Simulation summary

At the r2SCAN+D3(BJ)-ATM level, the Zr_Al defect (site 2 of 2) in monoclinic CaAl₂O₄ (P2₁/m) (sublattice concentration 1/8) shows a net magnetic moment of the simulation cell (spin only) of 1 μB.